First-principles data

SeZn (F-43m), slip by 1/2[1-10] on the (111) plane, shuffle-type slip, 2×10²⁰ h⁺/cm³ of free carriers by LDA on r2SCAN geometries (remark: not checked against measurements) -> unstable stacking fault energy (also relaxed sideways) 751 mJ/m²
gas-phase ion-pair formation e⁻ + SiH2(NCMe) → SiH(NCMe)⁺ + H⁻ + e⁻, NCMe: acetonitrile by ωB97M-V//ωB97X-D3(BJ) (remark: not checked against measurements) -> thermochemical threshold energy at 0 K 8.44 eV
NH3(ads) on bare monoclinic-phase ZrO2(001), molecular adsorbate, areal density 0.93 nm⁻² by r2SCAN+rVV10 (remark: the surface is metastable, as it has a lower form) -> shortest bond from adsorbate N to surface Zr 2.39 Å, shortest hydrogen bond (N-H···O, from the adsorbate's H to the acceptor) 2.15 Å, largest change in N-H bond length on adsorption 0.010 Å
amorphous HfO2 with 6.7 OH per nm², reaction O-[C3H9Si]* + Hf(NMe2)4 → O-Hf(NMe2)3* + [C3H9Si]NMe2 (Hf(NMe2)4 = tetrakis(dimethylamido)hafnium) at a full inhibitor layer of (dimethylamino)trimethylsilane (bound by SiMe3(NMe2) + H* → SiC3H9* + C2H7N; 2.5 per nm²), less one molecule per cell,, 1.19 nm² cell by HSE06-D3(BJ)//r2SCAN+rVV10 (remark: not checked against measurements; one patch of a glass that a learned potential made; other bonds change too) -> reaction energy (from the separated reactants to the adsorbed products) -1.72 eV, reaction energy (from the separated reactants to the separated products) -0.69 eV
electron-impact ion-pair formation of Mo⁺ and Br⁻ from gas-phase MoBr by r2SCAN-D4//ωB97X-D3(BJ) (remark: not checked against measurements) -> thermochemical threshold energy at 0 K 7.36 eV
gas-phase reaction InH2(iPr) → InH2 + iPr by ωB97M-V//PBE0-D3(BJ) (remark: not checked against measurements) -> bond dissociation enthalpy at 298 K 228.0 kJ/mol, Gibbs energy of reaction at 298 K and 1 bar 179 kJ/mol, Gibbs energy of reaction at 500 K and 1 bar 146 kJ/mol, Gibbs energy of reaction at 700 K and 1 bar 113 kJ/mol
indium substituted on the hafnium site at the 180° domain wall on (010) in ferroelectric Pca2_1 Hf0.5Zr0.5O2, opposite sign of tetragonal distortion in the two domains, no polar-layer offset, local Pbca structure, cations layered along [001], defect of charge -1 at fractional coordinates (0, 0, 0) of the paraelectric parent, wall area 53 Å² per defect, oxygen crosses the cation plane as the wall moves by r2SCAN+rVV10 (remark: not checked against measurements; uncorrected for its images' field, which can attract the wall) -> barrier for the wall to step through the defect (easier direction) 0.844 eV, barrier for the wall to step through the defect (harder direction) 0.874 eV, highest overall climb for the wall to pass the defect (easier direction) 0.849 eV, highest overall climb for the wall to pass the defect (harder direction) 0.874 eV
SiO2 on relaxed Si0.75Ge0.25(001), Si atom (bonded to 2 O at 1.62 to 1.64 Å and 2 Si at 2.32 to 2.36 Å; 0.2 Å into the amorphous SiO2 from the interface) in a stack by r2SCAN ΔSCF on HSE06 geometries (remark: atoms' shifts narrowly missed their lab check; one small model of the interface; the alloy is an ordered stand-in; the frozen core made Si's shifts 12% too large in test molecules; includes this model's interface dipole) -> core-level Si 2p binding-energy shift (relative to the mean line inside the Si0.75Ge0.25) 1.64 eV
α-cristobalite SiO2(101) with 4.9 single silanols per nm², reaction O-InMe2* + H2O → O-InMe(OH)* + CH4 (co-reactant's ligand exchange; following O-H* + InMe3 → O-InMe2* + CH4; the grafted In is bonded to one O and one OH of the surface), 1.63 nm² cell by ωB97M-V//r2SCAN+rVV10 with a CCSD(T) cluster correction (remark: r2SCAN+rVV10 missed its lab check on barriers) -> activation barrier (from the adsorbed state) 1.37 eV, transition-state energy (relative to the separated reactants) 0.64 eV, reverse barrier (from the adsorbed products) 1.72 eV
Si(001)-(2×1)-H surface with the in-plane lattice strained +1.5% from its unstrained value, reaction BH3(g) + H* → BH2* + H2(g) (exchange with a surface group; the two bonds swap partners) at a surface Si atom, in-plane supercell area 2.44 nm² by HSE06-D3(BJ)//r2SCAN+rVV10 (remark: not checked against measurements; a higher saddle may lie on the way; no saddle was found) -> activation barrier (from the adsorbed state) 0.83 eV, overall barrier (largest rise from any state to a later one, desorption included) 0.83 eV
ordered Hf0.5Zr0.5O2 (Pc), N replacing O adjacent to Mg replacing Hf, polar orthorhombic phase, Hf and Zr in alternate (001) planes, charge -1, on the O site with 2 Hf at 2.04 to 2.14 Å and 1 Zr at 2.17 Å, atom: O with 1 N at 1.52 Å, 1 Mg at 1.97 Å and 1 Zr at 2.12 Å, 1.5 Å from the defect by r2SCAN ΔSCF (remark: such values missed their lab check) -> core-level O 1s binding-energy shift (relative to the same site in the perfect crystal) 1.12 eV, core-level O 1s binding-energy shift (relative to the mean over O's sites in the perfect crystal) 0.90 eV, initial-state part of the O 1s shift (relative to the same site in the perfect crystal) 1.11 eV, final-state (screening) part of the O 1s shift (relative to the same site in the perfect crystal) 0.01 eV
gaseous Si(CF3)Cl2⁻, singlet, anion of: dichloro(trifluoromethyl)silicon by ωB97X-D3(BJ) -> Hirshfeld charge on the Si atom -0.07 e, Hirshfeld charge on the trifluoromethyl ligand -0.35 e, Hirshfeld charge on each Cl atom -0.29 e
AlNi (Pm-3m), isolated 1.21 nm thick (110) slab, slab of 6 atomic layers, ordered F adlayer (8.6 atoms/nm²) on the top surface, 300 K, transport along [001], projected onto atomic spheres by DFT-r2SCAN -> share of the ballistic conductance (on the adsorbed F) 1.7 %, share of the ballistic conductance (layer 1 from the top, Al/Ni) 16.5 %, share of the ballistic conductance (layer 2 from the top, Al/Ni) 15.6 %, share of the ballistic conductance (layer 3 from the top, Al/Ni) 14.5 %, share of the ballistic conductance (layer 4 from the top, Al/Ni) 16.1 %, share of the ballistic conductance (layer 5 from the top, Al/Ni) 16.1 %
RhH(CO)3* → Rh(CO)3* + H* on Rh(111) by rev-vdW-DF2 (remark: this method puts whole depositions too far uphill) -> reaction energy (each species adsorbed separately) -0.36 eV
tetragonal (P42/nmc) HfO2 with Ca on 3.12% of the cation sites and compensating vacancies on 1.56% of the O sites, clamped to the polar phase's (111) plane at +1% biaxial strain, in its own lowest orientation, one quasi-random Hf31CaO63 cell by HSE06 on r2SCAN+rVV10 geometries (remark: not checked against measurements; the tetragonal cell is distorted, and is tetragonal only on average) -> highest filled level relative to the polar Pca21 film's (aligned at the anions) -0.10 eV, lowest empty level relative to the polar Pca21 film's (aligned at the anions) 0.67 eV
rutile TiO2, (101) film strained 25% of the way to the lattice of MoO2, space group P1, the ideal rutile cell's axes by PBEsol on r2SCAN+rVV10 geometries (remark: not checked against measurements; its symmetry isn't settled) -> mean Born effective charge of Ti along a 6.05 e, mean Born effective charge of Ti along b 6.17 e, mean Born effective charge of Ti along c 7.64 e, mean Born effective charge of O along a -3.03 e, mean Born effective charge of O along b -3.09 e, mean Born effective charge of O along c -3.82 e
CF3COOH adsorbed on OH-terminated 4H-SiC(0001), with one OH on each top Si atom, molecular adsorbate, areal density 1.02 nm⁻² by r2SCAN+rVV10 (remark: an idealized termination) -> deformation energy of the surface 0.19 eV, deformation energy of the adsorbate 0.07 eV, interaction energy of the deformed adsorbate and surface -0.98 eV, nonlocal dispersion term of the adsorption energy -0.22 eV
clean Ru(0001), surface Ru atom (bonded to 9 Ru, and to C and O of the adsorbate; 0.1 Å above the adsorbate-free surface's top heavy atom) beside intact adsorbed butanal, adsorbed at a surface density of 0.99 × 10¹⁴ per cm² by r2SCAN+rVV10 -> shortest bond length Ru-Ru 2.62 Å, longest bond length Ru-Ru 2.78 Å, bond length Ru-C (to the adsorbate) 2.16 Å, bond length Ru-O (to the adsorbate) 2.28 Å
ferroelectric Pca2_1 ZrO2(001) film sandwiched between O-terminated RuO2(100) electrodes under short-circuit conditions, 8 cation planes thick, rutile RuO2 strained to fit the film, abrupt single-domain model, polarization counted from cubic fluorite, polarity named as it started by LDA on r2SCAN+rVV10 geometries (remark: the same calculation in HSE06 missed its lab check; the film's middle turned into the tetragonal phase; an electrode reconstructed; sensitive to spin) -> electron barrier (interface that the polarization points away from) 2.27 eV, electron barrier (interface that the polarization points toward) 2.34 eV, hole barrier (interface that the polarization points away from) 1.75 eV, hole barrier (interface that the polarization points toward) 1.68 eV
Ta(CH3)(NH3)Cl2* → Ta(CH3)(NH2)Cl2* + H* on the N-terminated ε-TaN(10-11) surface by harmonic transition-state theory on optB88-vdW//rev-vdW-DF2 (remark: the same calculation in rev-vdW-DF2 missed its lab check on barriers) -> log10 of the forward rate constant in s⁻¹ (200 °C) 7.1, log10 of the forward rate constant in s⁻¹ (300 °C) 8.2, log10 of the forward rate constant in s⁻¹ (400 °C) 9.0, log10 of the backward rate constant in s⁻¹ (300 °C, per site at unit coverages) -5.1
amorphous-phase InGaZnO4, O atom (neighbours Zn at 1.92 Å (which has 4 O), Zn at 2.05 Å (5 O), In at 2.10 Å (4 O), In at 2.36 Å (6 O); 2.94 Å from the defect) at an O vacancy (charge +1; the missing O was bonded to 2 In, 1 Ga and 1 Zn; nearest metals Zn at 2.2 Å, In at 2.2 Å, In at 2.4 Å, Ga at 2.8 Å and Zn at 3.2 Å) by HSE06 on r2SCAN geometries (remark: a learned potential made the glass; it may ionize in a larger cell; this form is never the stable one in HSE06) -> net s spin on the atom (in its PAW sphere) 0.008 electrons, net p spin on the atom (in its PAW sphere) 0.060 electrons
polar orthorhombic (Pca21) Hf0.5Zr0.5O2 with Te on 6.25% of the cation sites, stress-free, one quasi-random Hf15Zr15Te2O64 cell, uniform polarization reversal through the tetragonal structure by r2SCAN+rVV10 (remark: not checked against measurements) -> switching barrier 78.8 meV per formula unit, energy of the reversed state relative to the start, with the dopants left in place 3.1 meV per formula unit, spontaneous polarization (half the charge switched along c) 49.9 μC/cm²
AlMe2Cl-adsorbed Ge(110) slab with one H atom on each top Ge atom, molecular adsorbate, areal density 0.74 nm⁻² by ωB97M-V//r2SCAN+rVV10 (remark: not checked against measurements; counts from the monomer, though the vapour can be largely dimers) -> adsorption energy (negative if bound) -0.56 eV
atomic oxygen overlayer on the Si/Ti-terminated (131) surface of C54-phase TiSi2 (a < b < c setting), slab cell with a surface area of 1.11 nm² by rev-vdW-DF2 (remark: not checked against measurements; the surface itself rearranges) -> mean formation energy per adsorbate (8.1 per nm², against O2(g)) -4.00 eV, mean formation energy per adsorbate (10.9 per nm², against O2(g)) -3.92 eV